compound; system; functional; remark; result
surface-fluorinated monoclinic HfO2(001) bearing 7.6 bridging fluorine atoms per square nanometer; "O atom (bonded to H and C; donating an H bond to O) of intact adsorbed HCOOH, surface coverage 0.95 nm⁻²"; r2SCAN+rVV10; "one of several forms of this termination; the surface is metastable, as it has a lower form"; "bond length O-H 1.08 Å; bond length O-C 1.27 Å; hydrogen-bond length from H to its acceptor (donated to O) 1.39 Å; height above the adsorbate-free surface's top heavy atom 2.1 Å"
surface-hydroxylated (0001) α-Al2O3 (areal density of bridging OH = 15.3 nm⁻²); "surface O atom (bonded to H and Al, and to Ta of the adsorbate; donating 2 H bonds to O; 0.3 Å above the adsorbate-free surface's top heavy atom) beside intact adsorbed Ta(OEt)5, surface coverage 0.73 nm⁻²"; r2SCAN+rVV10; -; "bond length O-H 0.99 Å; bond length O-Al 1.91 Å; bond length O-Ta (to the adsorbate) 2.18 Å; shortest hydrogen-bond length from H to its acceptor (donated to O) 1.91 Å"
OH/H-terminated AlN(10-10) (one OH on each top-layer Al, one H on each top-layer N); "surface O atom (bonded to H and Al, and to Hf of the adsorbate; donating an H bond to O; 0.1 Å above the adsorbate-free surface's top heavy atom) beside intact adsorbed Hf(NMe2)4, surface coverage 1.08 nm⁻²"; r2SCAN+rVV10; "the surface is metastable, as it has a lower form; at best metastable, as a reacted form is lower"; "bond length O-H 0.99 Å; bond length O-Al 1.76 Å; bond length O-Hf (to the adsorbate) 2.40 Å; hydrogen-bond length from H to its acceptor (donated to O) 1.81 Å"
hydroxyl-terminated monoclinic ZrO2 (-111) (terminal OH: 2.3 nm⁻², bridging OH: 2.3 nm⁻², H2O: 2.3 nm⁻²); "surface O atom (bonded to H and Zr, and to In of the adsorbate; level with the adsorbate-free surface's top heavy atom) beside the adsorbed product of the step O-H* + InMe3 → O-InMe2* + CH4, surface coverage 0.75 nm⁻²"; r2SCAN+rVV10; the product may have lower forms; "bond length O-H 0.97 Å; bond length O-Zr 2.18 Å; bond length O-In (to the adsorbate) 2.14 Å"
hydroxylated (0001) surface of wurtzite ZnO with 5.6 bridging OH groups per nm²; "surface O atom (bonded to H and Zn; accepting an H bond from O; 0.6 Å above the adsorbate-free surface's top heavy atom) beside intact adsorbed Si2H6, surface coverage 0.92 nm⁻²"; r2SCAN+rVV10; "the slab has an unscreened polarization field; at best metastable, as a reacted form is lower; a bond of the surface opens"; "bond length O-H 0.96 Å; bond length O-Zn 1.94 Å; hydrogen-bond length from H to its acceptor (accepted from O) 1.47 Å"
Ta2O5 (amorphous, 4.7 surface OH per nm²); "surface O atom (bonded to H and Ta, and to Al of the adsorbate; 0.8 Å below the adsorbate-free surface's top heavy atom) beside the adsorbed product of the step O-H* + O-AlMeCl* → (O)2AlCl* + CH4 (earlier: AlMe2Cl monomer binds at O-H and loses Me as CH4), surface coverage 0.79 nm⁻²"; r2SCAN+rVV10; "one small patch, and a learned potential made the glass; the surface is metastable, as it has a lower form; the product may have lower forms"; "bond length O-H 0.96 Å; bond length O-Ta 2.20 Å; bond length O-Al (to the adsorbate) 1.79 Å"
SiO2(101) (α-cristobalite, single SiOH: 4.9 nm⁻²); "surface O atom (bonded to H and Si, and to Mn of the adsorbate; level with the adsorbate-free surface's top heavy atom) beside the adsorbed product of the step O-Mn(EtCp)* + H2O → O-Mn(OH)* + EtCpH (earlier: Mn(EtCp)2 binds at O-H and loses EtCp as EtCpH), surface coverage 0.61 nm⁻²"; r2SCAN+rVV10; the product may have lower forms; "bond length O-H 0.97 Å; bond length O-Si 1.66 Å; bond length O-Mn (to the adsorbate) 2.24 Å"